Simulation summary

According to DD-r2SCANH with spin-orbit coupling, rhombohedral MoCa$_{3}$O$_{6}$ (space group R$\bar{3}$, no. 148) has a theoretical band-gap energy of 5.00 eV.

According to DFT (r2SCAN), monoclinic Zn$_{2}$La$_{2}$O$_{5}$ (space group Cc, no. 9) has a magnetic moment per atom of 0.00 μ_B/atom.

At the r2SCAN, against HSE06's band edges level, zinc in an interstitial position (Zn$_{\mathrm{i}}$) in tetragonal GeSi$_{3}$ (space group P$\bar{4}$m2, no. 115) shows a donor level below the CBM of 0.78 eV and a deepest defect energy level (above the VBM or below the CBM, whichever is closer) of 0.15 eV.

According to r2SCAN+U, monoclinic NiZnTe$_{3}$O$_{8}$ (space group C2, no. 5) has a magnetic moment per atom of 0.00 μ_B/atom.

According to DFT (r2SCAN), the (10-12) surface of Gd2ZrN3 (space group P-3m1) has a surface energy per unit area of 1.19 J m-2.

According to r2SCAN+D4, trigonal Bi$_{2}$Ge$_{2}$Te$_{5}$ (space group P3m1, no. 156) (no spin) has a ρ of 7.08 g/cm3. As measured, Bi2Ge2Te5 (trigonal, P-3m1) has a density of 7.28 g/cm³ (87 K, from X-ray cell).

According to hybrid DFT (HSE06), orthorhombic ZrBi$_{2}$O$_{5}$ (space group Pnma, no. 62) has a magnetic moment per atom of 0.00 μ_B/atom.

At the r2SCAN+rVV10 level, monoclinic AuSe$_{2}$ (space group P2$_{1}$/m, no. 11) shows a ρ of 8.59 g/cm3, an energy relative to the most stable decomposition products of 13 meV atom⁻¹, an E$_{coh}$ per atom of 3.12 eV atom⁻¹ and a density of states at the Fermi energy of 0.07 per eV per atom.